Calculated properties

formula & space group & theory & remark & enthalpy of mixing ΔH$_{mix}$ from the Pm-3m end members Pt$_3$Al and Pd$_3$Al [meV per atom] \\
\hline
PdPt2Al & P4/mmm & WC & doubtful: it includes the strain energy of another functional's geometry & -2.325 \\